First-principles data

compound, case, method, remark, result
"H-covered Si(111) surface, apart from the reacting sites", "reaction Ge2H6(g) → Ge2H5* + H* (dissociative adsorption) at two neighbouring top atoms (bare Si and bare Si), 1.15 nm² cell", r²SCAN+rVV10, this method missed its lab check on barriers, ΔE‡ (from the adsorbed state) 0.10 eV; E_TS relative to separated reactants -0.27 eV; reverse barrier 2.48 eV
clean Cu(100), "reaction SiMe3(NMe2) → SiMe3* + NMe2* (SiMe3(NMe2) = (dimethylamino)trimethylsilane), 1.01 nm² cell", rev-vdW-DF2//r²SCAN+rVV10, r2SCAN+rVV10 missed its lab check on barriers; a lower path may exist, barrier height measured from the adsorbed state 1.74 eV; E_TS relative to the separated reactants 0.98 eV